{"formula": "B2 RuAl", "sg": "Pm3̄m, #221", "case": "(110) surface, 8.4 Å film", "xc": "DFT-PBE", "remark": "doubtful: it includes the strain energy of another functional's geometry", "surface formation energy [J/m2]": 2.21}
{"formula": "Sn₂SSe", "sg": "Pmn2₁, #31", "case": "(100) surface, 4.1 Å film", "xc": "DFT (LDA)", "theoretical lowest direct band-gap energy E_dir [eV]": 0.994}
{"formula": "GaBAs₂", "sg": "R3m, #160", "case": "aluminum on the gallium site, 1 in 7", "xc": "DFT-PBE", "theoretical HOMO-LUMO energy gap ΔE_HL [eV]": 0.193}
{"formula": "zinc-blende GdO", "xc": "DFT-PBE", "remark": "not the ground state", "net magnetic moment μ [μB per atom]": 3.79}
{"formula": "InZnSiN₃", "sg": "Cc, #9", "xc": "DFT-r2SCAN", "harmonic mean of the directional hole effective masses [m_e]": 0.813}
{"formula": "AlB2-type CaGa₂", "xc": "DFT-r2SCAN", "mean density of states in a window of roughly ±0.2 eV centred on E_F [states/eV per atom]": 0.426, "mean Fermi velocity ⟨v_F⟩ [10⁵ m/s]": 6.180}
{"formula": "AgZr2", "sg": "I4/mmm", "xc": "DFT-PBEsol", "formation energy [eV atom⁻¹]": -0.13}
{"formula": "W₂AlN", "sg": "P6₃/mmc, #194", "xc": "DFT (LDA)", "mean density of states in a window of roughly ±0.4 eV centred on E_F [states/eV per atom]": 0.556}
{"formula": "InSc2N3", "sg": "P3m1", "case": "(11-20) surface, 5.2 Å film", "xc": "DFT-HSE06", "electron affinity χ [eV]": 2.67}
{"formula": "CoNi₃B₂", "sg": "Fmm2, #42", "case": "(110) surface, 7.2 Å film", "xc": "DFT-PBEsol", "E_vac − E_F [eV]": 4.95}
{"formula": "MoW2C3", "sg": "R32", "xc": "DFT-PBE", "mean density of states in a window of roughly ±0.4 eV centred on E_F [states/eV per atom]": 0.180, "Drude ħω_p (rms average over x, y and z) [eV]": 3.131, "Drude ħω_p (ab-plane component) [eV]": 3.382, "c-axis unscreened plasma energy [eV]": 2.557, "orientation-averaged ρλ product [10⁻¹⁶ Ω m²]": 25.99, "basal-plane ρλ [10⁻¹⁶ Ω m²]": 22.71}
{"formula": "WMoSTe₃", "sg": "P3m1, #156", "case": "selenium on the tellurium site (site 1 of 3), 1 in 12", "xc": "DFT-PBE", "theoretical widest gap in the density of states around E_F [eV]": 0.452, "theoretical HOMO-LUMO energy gap ΔE_HL [eV]": 0.452}
{"formula": "Y₂Al₃SnSi", "sg": "Cm, #8", "case": "(010) surface, 10.3 Å film", "xc": "PET-OMAD-S (machine-learned potential)", "surface formation energy [J/m2]": 1.12}
{"formula": "CdSnPAs", "sg": "R3m, #160", "case": "neutral vacant phosphorus site, 28-atom cell, from the pure elements", "xc": "DFT-PBEsol", "formation enthalpy [eV]": 0.90}
{"formula": "Ti", "sg": "Fm-3m", "case": "(001) surface, 10.1 Å film", "xc": "revPBE", "surface formation energy [J/m2]": 1.51, "measured": "Ti (phase not stated): mean surface energy 1.7 J/m² (high temperature, printed temperature unit doubtful)"}
{"formula": "Mg₂Cd₂Se₃Te", "sg": "P3m1, #156", "xc": "PET-MAD-S 1.6 (machine-learned potential)", "formation energy [eV atom⁻¹]": -1.02}
{"formula": "TiO₂", "sg": "Pnma, #62", "case": "(010) surface, 7.5 Å film", "xc": "Buckingham (force field)", "surface formation energy [J/m2]": 0.89, "measured": "TiO2 (rutile, P42/mnm): mean surface energy 2.2 J/m² (surface enthalpy)"}
{"formula": "Mg₂Zn₂H₅F₃", "sg": "Cm, #8", "xc": "PET-MAD-S 1.6 (machine-learned potential)", "average volume per atom [Å3/atom]": 10.0}
{"formula": "Ni₃IrSi₄", "sg": "Pm, #6", "xc": "PET-OMat-S (machine-learned potential)", "bulk modulus K [GPa]": 176}
{"formula": "W2SeTe3", "sg": "C2/m", "xc": "GLLB-SC", "theoretical VBM–CBM gap [eV]": 1.22}
{"formula": "MoReS₂Se₂", "sg": "Cm, #8", "case": "two-dimensional crystal, 2 layers", "xc": "PBE+D3(BJ)", "remark": "doubtful", "E_vac − E_F [eV]": 4.50}
{"formula": "HfSnS₄", "sg": "P2₁, #4", "xc": "DFT-PBE", "remark": "doubtful: it includes the strain energy of another functional's geometry", "formation energy [eV atom⁻¹]": -0.81}
{"formula": "NbMo₂", "sg": "P3̄m1, #164", "xc": "PET-MAD-S 1.6 (machine-learned potential)", "average volume per atom [Å3/atom]": 17.0}
{"formula": "In2GaAs2Sb", "sg": "Imm2", "case": "(010) surface, 19.3 Å film", "xc": "DFT-PBEsol", "electron affinity χ [eV]": 4.24}
{"formula": "grattarolaite (Fe₃PO₇)", "sg": "R3m, #160", "case": "chlorine on the oxygen site (1-fold site), 1 in 21", "xc": "DFT-r2SCAN", "remark": "not the ground state", "M_tot per cell [μB]": 44, "maximum local spin moment [μB]": 4.127}
{"formula": "hexagonal Rb₃Sb", "sg": "P6₃/mmc, #194", "case": "tin on the antimony site, 1 in 6", "xc": "DFT-PBEsol", "substitution energy E_sub [eV]": 1.47}
{"formula": "TiN", "case": "(001) surface, 4.2 Å film", "xc": "DFT-PBE", "remark": "doubtful: it includes the strain energy of another functional's geometry", "surface formation energy [J/m2]": 1.26}
{"formula": "HfTa₂C₃", "sg": "Immm, #71", "case": "(001) surface, 9.6 Å film", "xc": "PET-MAD-S 1.6 (machine-learned potential)", "surface formation energy [J/m2]": 3.87}
{"formula": "TaNbCN", "sg": "R3m, #160", "case": "(112̄0) surface, 4.7 Å film", "xc": "DFT-PBE", "E_vac − E_F [eV]": 4.20}
{"formula": "Mg₃ZnO₄", "sg": "C2/m, #12", "case": "(010) surface, 7.5 Å film", "xc": "DFT-PBEsol", "average nearest-neighbor distance ⟨d_NN⟩ [Å]": 2.028, "film thickness measured between the outermost atomic centers [Å]": 5.947, "shortest nearest-neighbor distance [Å]": 1.979}
{"formula": "Ta₂O₅", "case": "(010) surface slab, about 13 Å thick, with S for the outermost O", "xc": "DFT-PBEsol", "mean density of states in a window of roughly ±0.2 eV centred on E_F [states/eV per atom]": 0.279}
{"formula": "MgHg₂ZnTe₄", "sg": "I4̄, #82", "xc": "PBE+D3(BJ)", "elastic modulus C44 [GPa]": 16.75, "highest zone-center phonon frequency of the computed cell [cm-1]": 266.5}